Computed values

| crystal | system | theory | remark | result |
|---|---|---|---|---|
| non-crystalline In-Zn oxide of metal composition In:Zn = 1:2 | Zn atom (bonded to 4 O; 3.94 Å from the defect) (the lower in coupling of 2 such) at an O vacancy holding two H (charge +2; as one H on metal and a hydroxyl; the missing O was bonded to 2 In and 2 Zn; nearest metals Zn at 2.0 Å, In at 2.1 Å, In at 2.6 Å, Zn at 3.0 Å and Zn at 3.0 Å) | r2SCAN | such values missed their lab check; a learned potential made the glass | quadrupole coupling C_Q of ⁶⁷Zn 28.1 MHz; field-gradient asymmetry η 0.69 |
| amorphous mixed oxide of indium, gallium and zinc in the atomic proportions 1:3:6 | Zn atom (bonded to 4 O; 3.68 Å from the defect) at an O vacancy (charge +2; the missing O was bonded to 1 Ga and 3 Zn; nearest metals Zn at 2.1 Å, Ga at 2.3 Å, Zn at 2.5 Å, Zn at 2.6 Å and Zn at 3.1 Å) | LAK on r2SCAN geometries | such values missed their lab check; a learned potential made the glass; includes a lasting rearrangement of the glass | quadrupole coupling C_Q of ⁶⁷Zn 37.5 MHz |
| amorphous mixed oxide of indium, gallium and zinc in the atomic proportions 2:1:1 | Zn atom (bonded to 4 O at 1.95 to 2.26 Å), defect-free, quenched sample 3 | HSE06 on r2SCAN geometries | such values missed their lab check; a learned potential made the glass | quadrupole coupling C_Q of ⁶⁷Zn 23.0 MHz |
| low-density a-InGaZnO4 (ρ = 5.53 g/cm³) | Zn atom (bonded to 4 O; 3.26 Å from the defect) at an O vacancy (charge 0; the missing O was bonded to 2 In and 1 Ga; nearest metals Ga at 1.8 Å, In at 1.8 Å, In at 2.7 Å, Ga at 2.9 Å and Zn at 3.3 Å) | LAK on r2SCAN geometries | such values missed their lab check; a learned potential made the glass | quadrupole coupling C_Q of ⁶⁷Zn 22.0 MHz |
| amorphous In-Ga-Zn oxide (In:Ga:Zn = 5:1:6) | Zn atom (bonded to 4 O; 3.44 Å from the defect) at an O vacancy (charge +2; the missing O was bonded to 2 In and 1 Ga; nearest metals In at 2.2 Å, Ga at 2.5 Å, Zn at 3.2 Å, Zn at 3.3 Å and In at 3.3 Å) | LAK on r2SCAN geometries | such values missed their lab check; a learned potential made the glass; includes a lasting rearrangement of the glass | quadrupole coupling C_Q of ⁶⁷Zn -20.3 MHz |
| amorphous mixed oxide of indium, gallium and zinc in the atomic proportions 5:1:3 | Zn atom (bonded to 4 O; to 5 O without the defect; 3.61 Å from the defect) at interstitial H (charge -1; as H on metal; nearest metals Zn at 1.7 Å, In at 1.9 Å, In at 2.9 Å, Zn at 3.1 Å and In at 3.5 Å) | HSE06 on r2SCAN geometries | such values missed their lab check; a learned potential made the glass; usually not the lowest form at this charge; includes a lasting rearrangement of the glass | quadrupole coupling C_Q of ⁶⁷Zn 41.6 MHz |
| non-crystalline Ga-Zn oxide of metal composition Ga:Zn = 2:1 | Zn atom (bonded to 4 O; 3.36 Å from the defect) at an O vacancy holding one H (charge +1; as H on metal; the missing O was bonded to 3 Ga; nearest metals Ga at 1.8 Å, Ga at 2.0 Å, Ga at 2.3 Å, Ga at 3.3 Å and Zn at 3.4 Å) | LAK on r2SCAN geometries | such values missed their lab check; a learned potential made the glass | quadrupole coupling C_Q of ⁶⁷Zn -14.3 MHz |
| amorphous mixed oxide of indium, gallium and zinc in the atomic proportions 2:3:1 | Zn atom (bonded to 4 O; 3.48 Å from the defect) at an O vacancy (charge 0; the missing O was bonded to 1 In and 2 Ga; nearest metals In at 1.4 Å, Ga at 2.0 Å, Ga at 2.5 Å, Zn at 3.5 Å and Ga at 3.5 Å) | HSE06 on r2SCAN geometries | such values missed their lab check; a learned potential made the glass | quadrupole coupling C_Q of ⁶⁷Zn 28.2 MHz |
| amorphous mixed oxide of indium, gallium and zinc in the atomic proportions 3:1:2 | Zn atom (bonded to 4 O at 1.87 to 2.05 Å), defect-free, quenched sample 6 | r2SCAN | such values missed their lab check; a learned potential made the glass | quadrupole coupling C_Q of ⁶⁷Zn -25.6 MHz; field-gradient asymmetry η 0.83 |
| amorphous mixed oxide of indium, gallium and zinc in the atomic proportions 1:1:4 | Zn atom (bonded to 4 O; 3.89 Å from the defect) (the lower in coupling of 2 such) at an O vacancy holding one H (charge -1; as H on metal; the missing O was bonded to 1 In and 3 Zn; nearest metals Ga at 1.5 Å, In at 1.8 Å, Zn at 2.5 Å, Zn at 2.6 Å and Zn at 3.3 Å) | LAK on r2SCAN geometries | such values missed their lab check; a learned potential made the glass; metals trap two of the electrons, and in HSE06 such forms are almost never as stable as charge +1 | quadrupole coupling C_Q of ⁶⁷Zn -23.0 MHz |
| amorphous mixed oxide of indium, gallium and zinc in the atomic proportions 3:1:1 | Zn atom (bonded to 5 O; to 4 O without the defect; 3.68 Å from the defect) at an O vacancy holding one H (charge -1; as H on metal; the missing O was bonded to 2 In and 1 Zn; nearest metals In at 1.6 Å, In at 2.1 Å, In at 2.2 Å, Zn at 2.6 Å and Zn at 3.1 Å) | HSE06 on r2SCAN geometries | such values missed their lab check; a learned potential made the glass; it may ionize in a larger cell; metals trap two of the electrons, and in HSE06 such forms are almost never as stable as charge +1 | quadrupole coupling C_Q of ⁶⁷Zn -16.0 MHz |
| amorphous mixed oxide of indium, gallium and zinc in the atomic proportions 2:1:2 | Zn atom (bonded to 4 O; 3.85 Å from the defect) at an O vacancy (charge +2; the missing O was bonded to 3 In and 1 Zn; nearest metals In at 2.1 Å, Zn at 2.1 Å, In at 2.3 Å, In at 2.7 Å and In at 3.3 Å) | LAK on r2SCAN geometries | such values missed their lab check; a learned potential made the glass | quadrupole coupling C_Q of ⁶⁷Zn 18.8 MHz |
| non-crystalline In-Zn oxide of metal composition In:Zn = 1:3 | Zn atom (bonded to 4 O at 1.92 to 2.03 Å), defect-free, quenched sample 1 | r2SCAN | such values missed their lab check; a learned potential made the glass | quadrupole coupling C_Q of ⁶⁷Zn -15.0 MHz; field-gradient asymmetry η 0.55 |
| non-crystalline Ga-Zn oxide of metal composition Ga:Zn = 1:2 | Zn atom (bonded to 4 O; to 5 O without the defect; 2.23 Å from the defect) at an O vacancy (charge 0; the missing O was bonded to 1 Ga and 2 Zn; nearest metals Zn at 1.4 Å, Ga at 1.5 Å, Zn at 2.2 Å, Ga at 3.2 Å and Ga at 3.5 Å) | r2SCAN | such values missed their lab check; a learned potential made the glass | quadrupole coupling C_Q of ⁶⁷Zn 47.2 MHz; field-gradient asymmetry η 0.41 |
| non-crystalline In-Zn oxide of metal composition In:Zn = 1:1 | Zn atom (bonded to 4 O; 2.76 Å from the defect) at interstitial H (charge -1; as H on metal; nearest metals In at 2.0 Å, In at 2.0 Å, Zn at 2.8 Å, In at 2.9 Å and In at 3.8 Å) | r2SCAN | such values missed their lab check; a learned potential made the glass; usually not the lowest form at this charge | quadrupole coupling C_Q of ⁶⁷Zn -20.1 MHz; field-gradient asymmetry η 0.23 |
| amorphous In-Ga-Zn oxide (In:Ga:Zn = 2:1:3) | Zn atom (bonded to 4 O; 2.46 Å from the defect) at interstitial H (charge -1; as a hydroxyl; nearest metals Zn at 2.4 Å, Zn at 2.5 Å, In at 2.6 Å, In at 2.6 Å and In at 2.7 Å) | LAK on r2SCAN geometries | such values missed their lab check; a learned potential made the glass; metals trap two of the electrons, and in HSE06 such forms are almost never as stable as charge +1; includes a lasting rearrangement of the glass; the sign means little, as η is near 1 | quadrupole coupling C_Q of ⁶⁷Zn 16.7 MHz |